First-principles data

*CH$_3$C(CH$_2$)CH$_2$ + *O → *CH$_3$C(CH)CH$_2$ + *OH on Mo(321)
functional: r²SCAN+rVV10//rev-vdW-DF2
remark: the same calculation in rev-vdW-DF2 missed its lab check
barrier height from the separately adsorbed reactants: 1.40 eV